First-principles data

crystal; symmetry; system; theory; largest lasting moment of a d shell in the paramagnet [μB]; largest instantaneous moment of a d shell [μB]
V₃Mn₄Si; R3̄m; -; PBEsol+DMFT; 0.360; 1.931
WFe₄Al; F4̄3m; Ga-for-Al substitution (GaAl), 1 out of 4; PBEsol+DMFT; 0.894; 1.985
BaNb4O6; P4/mmm; Pb substituting for Nb (5-fold site), 12.5% Pb; PBEsol+DMFT; 0.172; 1.559
LaCo12B6; R-3m; neutral H interstitial, 38-atom cell; PBEsol+DMFT; 0.399; 1.489
Mo7CrN8; P3m1; F substituting for N (site 4 of 4), 12.5% F; PBEsol+DMFT; 0.529; 1.953
Fe₂RhNi₉; P4/mmm; neutral vacant Ni site (VNi) (site 1 of 4), 48-atom host supercell; PBEsol+DMFT; 2.540; 2.756
Mn₂Hg₅; -; (100) surface slab, ≈10 Å thick, Hg → Au substitution at the outermost Hg sites; PBEsol+DMFT; 3.813; 3.881
Hf₂Ir₂Co₂InAl; P4̄m2; -; PBEsol+DMFT; 0.771; 1.540
RhCoZnSn; F4̄3m; -; PBEsol+DMFT; 0.362; 1.380
hcp cobalt; P6₃/mmc; -; PBEsol+DMFT; 0.632; 1.581
Pb2ZrNbO6; R3m; Ga substituting for Pb (site 1 of 2), 1 in 8; PBEsol+DMFT; 0.335; 1.439
MnGaGe; P4/nmm; In-for-Mn substitution (InMn), 1 out of 8; PBEsol+DMFT; 2.723; 3.098